formula, space group, case, theory, D(E) averaged from about 0.2 eV below to about 0.2 eV above EF [states/eV per atom], strain energy [meV atom⁻¹], stress in shear [GPa]
ordered In0.5Al1.5NAs, "P3m1, trigonal", applied [1-100]–[11-20] shear of +2.4%, HSE12s, 0.035, 1.206, 0.947